Simulation summary

formula; symmetry; system; method; remark; result; measured
Ag3Au12Ti; P4/mmm, #123; -; PBEsol+DMFT; -; "highest long-lived on-site d-electron moment in the paramagnetic (PM) phase 0.814 Bohr magnetons; max. d-shell μ_inst 1.781 Bohr magnetons"; -
Cu5Pt7(010) surface; C2/m, #12; thickness t = 8.1 Å; MEAM (force field); -; surface energy per unit area 2.11 J m-2; -
Pd5V; Cmmm, #65; -; PBEsol+DMFT; -; "highest long-lived on-site d-electron moment in the paramagnetic (PM) phase 1.123 Bohr magnetons; max. d-shell μ_inst 2.173 Bohr magnetons; quasi-particle mass in units of the bare band mass 1.696"; -
AsGaHf4N2(11-20) surface; P-6m2, #187; thickness t = 4.9 Å; r2SCAN+SOC; -; DOS within ~0.2 eV of EF 0.482 states/eV per atom; -
CoGaGe; P4/nmm; (100) surface, 3.9 Å film; hybrid DFT (HSE06); doubtful: it includes the strain energy of another functional's geometry; surface energy per unit area 1.19 J m-2; -
Ga2Ru(001) surface; Fddd, #70; thickness t = 13.0 Å; r2SCAN+D3(BJ)-ATM; -; computed bandgap 0.00 eV; bulk Ga2Ru (Fddd): band gap 0.42 eV (thermal gap)
CaNi3O4; Pm-3n; neutral O vacancy, 32-atom cell, from the pure elements; DFT-PBEsol; -; formation energy E_f 4.01 eV; -
Al8Mo2W(100) surface; C2/m, #12; thickness t = 13.5 Å; hybrid DFT (HSE06); doubtful: it includes the strain energy of another functional's geometry; surface energy per unit area 2.57 J m-2; -
AlAu2Zr(110) surface; Fm-3m, #225; thickness t = 9.3 Å; DFT (LDA); doubtful: it includes the strain energy of another functional's geometry; surface energy per unit area 1.57 J m-2; -
Ag5La3Zn6; C2/m, #12; neutral Ag-on-La antisite (17-fold site), supercell size: 28 atoms, reference: pure elements; r2SCAN+D4; -; formation energy E_f 2.22 eV; -
Fe5Pt5Pd2; -; (100) film, about 12 Å thick (on the ordered crystal's own axes), with Co for the outermost Fe; hybrid DFT (HSE06); -; "DOS within ~0.2 eV of EF 0.381 states/eV per atom; spin polarization around the Fermi energy -27.00 %; largest on-site spin moment 3.630 Bohr magnetons"; -
InSe2Y(11-20) surface; R3m, #160; thickness t = 6.1 Å; DFT-PBEsol; -; E_vac − E_VBM 4.40 eV; -